Formula & Space group & Case & Theory & Result \\
\hline
N5 O2 Zr5 & C2/m, No. 12 & V_N (q = 0) center (5-fold site), 36-atom cell & DFT (r2SCAN) & mean radial shift ⟨Δr⟩ of the defect's first neighbours (negative if inward) 0.084 Å; largest displacement of a host atom 0.185 Å \\
Al3 Y3 Zn2 & Cmcm, No. 63 & - & DFT (LDA) & mean density of states in a window of roughly ±0.4 eV centred on EF 0.714 states/eV per atom \\